At the HSE06 level, a defect pair of substitutional Cl on the O site and substitutional N on the O site in monoclinic zirconium dioxide (charge -1, spin 1/2, on the O site with 4 Zr at a mean 2.21 Å and the O site with 3 Zr at a mean 2.09 Å, about C1 symmetry, nucleus: Zr with 7 O at 2.06 to 2.30 Å, 5.56 Å from the atom with the most spin) (remark: not checked against measurements) shows a quadrupolar coupling constant of ⁹¹Zr of -25.6 MHz and a quadrupole asymmetry parameter of 0.35.